At the optB88-vdW level, LiInGe (F-43m) (on the lattice of LiInSn) shows a near-Fermi-level density of states (DOS, window half-width ≈ 0.2 eV) of 0.146 states/eV per atom, a modulus of rigidity (Hill average) of 17.83 GPa, a Young's modulus E in the Hill approximation of 37.81 GPa, an elastic constant C$_{11}$ of 39.36 GPa, an elastic constant C$_{12}$ of 1.81 GPa and an elastic constant C$_{44}$ of 17.22 GPa.

At the HSE06 level, Nb1 O5 Ta1 (#129) shows a theoretical smallest direct gap of 4.197 eV.

At the SCAN+rVV10 level, Ni2Cu3 (Immm) (+1% biaxial strain in the (100) plane) (remark: doubtful) shows a spin polarisation of the electronic states near the Fermi level of -56.85 %.

According to HSE06, Mn4 N1 (#221) has a near-Fermi-level density of states (DOS, window half-width ≈ 0.2 eV) of 0.528 states/eV per atom, a spin polarisation of the electronic states near the Fermi level of -7.00 % and a maximum spin magnetic moment on a single atom of 3.905 μ_B. In experiments on it, the ordered moment is 3.8 μB (for Mn, 1a site).

At the LDA level, CN6O (Pnma) (+1.5% biaxial strain in the (001) plane) (remark: doubtful) shows a hole effective mass m$_{h}$* harmonically averaged over directions of 3.275 m_0.

At the PBEsol level, C2 Ge1 Nb1 (#156) (under biaxial strain of +2% in the (0001) plane) shows a theoretical electronic band gap of 0.0 eV.

According to r2SCAN, Al1 In3 Mo2 Sc1 (#42) has a theoretical electronic band gap of 0.0 eV.

At the HSE06 level, Fe4CoNi2 (Fmm2) (remark: doubtful: it includes the strain energy of another functional's geometry) shows a heat of formation of -0.1 eV per atom.

According to LDA, Ge9 Si7 (#156) (remark: doubtful: it includes the strain energy of another functional's geometry) has a heat of formation of 0.0 eV per atom.

According to MACE-MPA-0 (machine-learned potential), MgLaPtIn3 (Pmma) (-3% biaxial strain in the (001) plane) has a mean atomic volume of 23 Å3/atom.

At the HSE06 level, Mo3 Ti1 (#225) shows a near-Fermi-level density of states (DOS, window half-width ≈ 0.2 eV) of 0.654 states/eV per atom and an avg. Fermi velocity v$_{F}$ of 6.801 10⁵ m/s.

According to r2SCAN, TaNbMo8 (P4/m) (-0.5% biaxial strain in the (100) plane) has a mean atomic volume of 16 Å3/atom.

According to TPSSh, Pt1 S3 Se3 Sn2 (#156) (+1% strain applied along the [1$\bar{1}$00] axis) has a theoretical electronic band gap of 0.8 eV.

At the HSE06 level, SrPbSnO4 (Cmcm) shows a ρ of 7.566 g/cm3, an average distance from each atom to its closest neighbor of 2.144 Å, a lattice parameter a of 5.744 Å, a cell parameter along the b axis of 12.67 Å, a cell parameter along the c axis of 5.759 Å and an average distance from the Pb site to its first coordination shell of 2.349 Å.

According to r2SCAN, β-cristobalite SiO$_{2}$ (#122) (+6.75% shear deformation between [100] and [001]) has an elastic strain energy of 6.061 meV atom⁻¹ and a shear stress of 2.081 GPa.

According to HSE06+D3, C$_{7}$H$_{8}$S (#4) has a lattice parameter a of 5.579 Å, a cell parameter along the b axis of 4.927 Å, a cell parameter along the c axis of 12.44 Å, a ρ of 1.219 g/cm3, an average distance from each atom to its closest neighbor of 1.136 Å and a β angle of the conventional unit cell of 98.09 degrees.

At the HSE06 level, Ti2Se3Te (P-6m2) shows a near-Fermi-level density of states (DOS, window half-width ≈ 0.4 eV) of 0.275 states/eV per atom.

According to MACE-MPA-0 (machine-learned potential), In7 Pd3 (#229) (uniaxial [001] strain of +2.4%, laterally clamped) has an elastic strain energy of 4.417 meV atom⁻¹ and an applied uniaxial stress (σ > 0 for tension) of 2.568 GPa.

At the PET-OMat-S (machine-learned potential) level, Hf1 Mo2 Si4 Zr3 (#74) shows a heat of formation of -0.8 eV per atom.

At the PBEsol+DMFT level, B1 Ge2 Mn6 (#189) (+0.5% strain applied along the [11$\bar{2}$0] axis) shows a largest lasting magnetic moment of any d shell in the paramagnetic regime of 2.897 μ_B and an instantaneous d-shell moment (maximum over sites) of 3.213 μ_B.

At the r2SCAN level, Na1 Se4 Ta1 Tl2 (#121) shows a conduction-band effective mass of 0.69 m_0.

According to TM, Al2 Co3 Ta1 (#123) has a near-Fermi-level density of states (DOS, window half-width ≈ 0.2 eV) of 0.470 states/eV per atom.

At the r2SCAN level, Mo1 Pt4 (#87) (under biaxial strain of +2.4% in the (001) plane) shows a mean atomic volume of 16 Å3/atom.

At the GW (G0W0 from r²SCAN) level, CdGaSbSe (R3m) shows a theoretical electronic band gap of 1.0 eV.